DFT results

Compound & Case & Method & Remark & ω$_{harm}$ [cm^-1] \\
\hline
hydroxylated α-cristobalite SiO$_{2}$(101) (single silanols, 4.9 OH/nm²) & band of the bend of OH bonded to Ru and Si (one mode per cell) at the reacting site before the step O-Ru(C5H5)* + HCOOH → O-Ru(O2CH)* + CpH (earlier: RuCp2 binds at O-H and loses Cp as CpH), 1.6 nm² cell & rev-vdW-DF2 & such values missed their lab check in r2SCAN+rVV10 & 956 \\